First-principles data

formula & case & functional & remark & result \\
\hline
Mn–Ba pair (neutral atoms, isolated) & lowest-lying state found, central collision (b = 0), energy in the centre-of-mass frame & scalar-relativistic PBE0 & not checked against measurements & minimum approach distance at an energy of 1 eV 2.238 Å; minimum approach distance at an energy of 3 eV 1.909 Å; minimum approach distance at an energy of 10 eV 1.626 Å; minimum approach distance at an energy of 30 eV 1.368 Å; minimum approach distance at an energy of 100 eV 1.093 Å; minimum approach distance at an energy of 300 eV 0.861 Å \\
H–Ge pair (neutral atoms, isolated) & lowest-lying state found, central collision (b = 0), energy in the centre-of-mass frame & scalar-relativistic LDA & not checked against measurements & minimum approach distance at an energy of 1000 eV 0.1647 Å; minimum approach distance at an energy of 3000 eV 0.0843 Å \\